DFT results

| Crystal | Symmetry | System | Theory | Remark | τ$_{ideal}$ (true shear stress, first peak) [GPa] | Shear strain (engineering) at peak stress [%] | Solute-induced relative change in the ideal shear strength (ISS) of the host [%] |
|---|---|---|---|---|---|---|---|
| germanium (Ge) | Fd-3m, cubic | ordered substitutional alloy with C occupying 1/16 of the Ge sites, Ge$_{15}$C (F-43m), uncharged cell, pure shear stress on (111) along [11-2], other stresses zero | r2SCAN | not checked against measurements; earlier instabilities weren't tested | 6.05 | 28 | -2.3 |